Task: estimate the HSE06 on r2SCAN+rVV10 geometries result for a free-standing (110) film of 8 cation layers cut from polar orthorhombic (Pca21) ZrO2 (polar axis c, in-plane lattice relaxed, with areas as cut, bare) (remark: not checked against measurements; the k-mesh can miss a band edge).
Answer: ionisation energy (mean of both faces) 6.61 eV, electron affinity (mean of both faces) 1.48 eV and calculated band gap (counting any surface states) 5.1 eV

Q: What does one-shot HSE06 on r2SCAN+rVV10 orbitals and geometries give for a free-standing (011) film of 8 cation layers cut from polar orthorhombic (Pca21) HfO2 (polar axis c, with 3 H2O taken up on each face and 1 × (H⁺ taken off on the positive face and H⁺ added on the negative face) per 37 Å² cell) (remark: this method missed its lab check; some molecules are loosely bound and turn easily; sensitive to the arrangement of H; the k-mesh can miss a band edge)?
A: The ionisation energy (from the bulk band edge, polarization's positive face) is 7.30 eV and the ionisation energy (from the bulk band edge, polarization's negative face) is 7.38 eV.

Task: estimate the r2SCAN+rVV10 result for a free-standing (100)-cut slab of Pbca TiO₂ (brookite) containing 6 layers of metal atoms (Miller indices referred to a 9.2 × 5.4 × 5.1 Å cell, 3 H₂O adsorbed per 28 Å² surface cell on each side) (remark: the same calculation in HSE06 missed its lab check; some molecules are loosely bound and turn easily; sensitive to the arrangement of H; the k-mesh can miss a band edge).
Answer: ionisation energy (from the bulk band edge, mean of both faces) 6.85 eV

Q: What does r2SCAN+rVV10 give for an unsupported (001) nanosheet comprising 12 cationic layers of m-Hf₀.₅Zr₀.₅O₂ (P21/c) (plane-by-plane Hf/Zr ordering, uncovered surfaces) (remark: the same calculation in HSE06 missed its lab check; the k-mesh can miss a band edge)?
A: The ionisation energy (from the bulk band edge, face with the higher vacuum level) is 7.81 eV and the ionisation energy (from the bulk band edge, face with the lower vacuum level) is 7.52 eV.

Q: What does r2SCAN+rVV10 give for a free-standing α-Al₂O₃(112̄0) thin film (corundum, R3̄c, 6 cation layers) (Miller indices referred to a 4.8 × 4.8 × 13.0 Å cell, 1 H₂O adsorbed per 36 Å² surface cell on each side) (remark: the same calculation in HSE06 missed its lab check; sensitive to the arrangement of H; the k-mesh can miss a band edge)?
A: The ionisation energy (from the bulk band edge, mean of both faces) is 7.01 eV.

Task: estimate the one-shot HSE06 on r2SCAN+rVV10 orbitals and geometries result for an unsupported w-AlN(101̄0) film (P6_3mc, 6 cation layers) (2 by 1 cell, each surface having taken up 1 NH₃ for every 31 Å²) (remark: this method missed its lab check; sensitive to the arrangement of H; the k-mesh can miss a band edge).
Answer: ionisation energy (from the bulk band edge, mean of both faces) 5.07 eV